monoclinic Ge3 Si1 (Cm, #8) by PBE → volume per atom 22.9 Å³/atom